At the r²SCAN level, CoNi2B3 (C2/m) shows an a of 7.241 Å, a lattice constant b of 2.902 Å, a lattice parameter c of 8.912 Å, a mass per unit volume of 7.403 g/cm^3, an average nearest-neighbor distance ⟨dNN⟩ of 1.927 Å and a conventional unit-cell parameter β of 90.14 °.

At the PBE+U level, Cd4Fe6O13 (Fmm2) shows an a of 12.82 Å, a lattice constant b of 12.85 Å and a lattice parameter c of 9.049 Å.